First-principles data

crystal & symmetry & case & functional & isotropic surface stress f (tensile positive) [N/m] \\
\hline
NiAs-type CrTe & P63/mmc & (10-12) surface, ending in Te over 2 Cr & r2SCAN & 1.5 \\
Sc$_{4}$SbTe$_{4}$ & C2/m & (101) slab, terminated by Sc$_{4}$SbTe$_{4}$ over Sc$_{4}$SbTe$_{4}$ & r2SCAN+rVV10 & 0.8 \\
SnS & Cmc2$_{1}$ & (130) slab, terminated by S over Sn & r2SCAN+rVV10 & 0.5 \\
Ho$_{2}$Al & Pnma & (001) slab, terminated by Ho over Al & r2SCAN & 1.1 \\
Y$_{3}$Mg$_{2}$Ir$_{2}$PdZn & Amm2 & (010) slab, terminated by Y over Ir & r2SCAN & 0.5 \\
CeRh$_{2}$Ge$_{2}$ & I4/mmm & (103) slab, terminated by Rh over Ge & r2SCAN & -1.0 \\
V$_{5}$Te$_{8}$ & C2/m & (20$\bar{1}$) slab, terminated by a half layer of V over Te & r2SCAN+rVV10 & 0.8 \\
LiNiH3 & Pm-3m & (111) surface, ending in half a plane of Ni over LiH3 & r2SCAN & 1.1 \\
AgGeNbO$_{5}$ & C2/c & (100) slab, terminated by O over O and AgGeNbO & r2SCAN & 0.1 \\
ordered AgTe$_{0.5}$S$_{1.5}$ & Cmc2$_{1}$ & (100) slab, terminated by S over Ag & r2SCAN+rVV10 & -0.4 \\
Rb$_{2}$Li$_{2}$GeO$_{4}$ & P$\bar{1}$ & (101) slab, terminated by Li over 2 Rb & r2SCAN & 0.5 \\
Y$_{3}$Si$_{4}$ & Cmcm & (100) slab, terminated by Y$_{3}$Si$_{4}$ over Y$_{3}$Si$_{4}$ & r2SCAN & 1.2 \\
SmOs4B4 & P42/n & (110) surface, ending in half a plane of Sm over B & r2SCAN & 0.3 \\
cubic Laves phase YCo$_{2}$ & Fd$\bar{3}$m & (100) slab, terminated by a half layer of Co over Y & r2SCAN & 3.2 \\
Y$_{3}$Co$_{4}$B$_{4}$N$_{3}$ & I4/mmm & (001) slab, terminated by N over Y & r2SCAN & 3.5 \\
Ag2PdF4 & I4/mmm & (213) surface, ending in F (out of AgF2) over AgF (out of AgF2) and Pd & r2SCAN & 0.4 \\
V7Ge & Pm-3 & (111) surface, ending in half a plane of V over 3 V & r2SCAN & 1.6 \\
PrNi$_{5}$ & P6/mmm & (10$\bar{1}$1) slab, terminated by a half layer of Ni over Ni and PrNi$_{2}$ & r2SCAN & 1.2 \\
Ca$_{3}$Zn$_{4}$Si$_{4}$ & Immm & (010) slab, terminated by Ca$_{3}$Zn$_{4}$Si$_{4}$ over Ca$_{3}$Zn$_{4}$Si$_{4}$ & r2SCAN & 0.4 \\
U$_{2}$PtC$_{2}$ & I4/mmm & (001) slab, terminated by a half layer of Pt over U & r2SCAN & 2.9 \\
Ba$_{4}$Sr$_{8}$Ca & R$\bar{3}$m & (10$\bar{1}$1) slab, terminated by Sr over Ba, Sr, Sr, Ba, Sr and Ca & r2SCAN & 0.0 \\
CaHgPb & P6$_{3}$/mmc & (10$\bar{1}$0) slab, terminated by HgPb over 2 Ca & r2SCAN & 2.1 \\
Cr3S4-type FeTi$_{2}$S$_{4}$ & - & (20$\bar{1}$) slab, terminated by S over Ti & r2SCAN & 0.8 \\
Sr$_{6}$TaO$_{8}$ & Fm$\bar{3}$m & (110) slab, terminated by a half layer of Sr over 2 O & r2SCAN & 0.9 \\
γ-TeO$_{2}$ & - & (001) slab, terminated by O over Te & r2SCAN & 0.6 \\
Ta$_{4}$NiP & P4/mcc & (100) slab, terminated by a half layer of P over Ta & r2SCAN & 2.7 \\
La$_{2}$NiBi & Pnma & (100) slab, terminated by Bi over La and Ni & r2SCAN+rVV10 & 0.6 \\
CaNi$_{2}$Si & P6$_{3}$/mmc & (0001) slab, terminated by a half layer of Ca over Ni & r2SCAN & -0.1 \\
KSn$_{2}$Cl$_{5}$ & I4/mcm & (001) slab, terminated by a half layer of K over 2 Cl & r2SCAN+rVV10 & -0.2 \\
PdAu$_{4}$In$_{2}$ & Cmmm & (010) slab, terminated by a half layer of PdIn$_{2}$ over 4 Au & r2SCAN & 0.6 \\
Nb5Si3 & I4/mcm & (112) surface, ending in half a plane of Nb over Nb & r2SCAN & 1.7 \\
Ca$_{2}$FeReO$_{6}$ & P2$_{1}$/c & (010) slab, terminated by a half layer of O over a half layer of O, Ca, O, FeRe, O, Ca, 2 O, 2 O and Ca & r2SCAN & 0.1 \\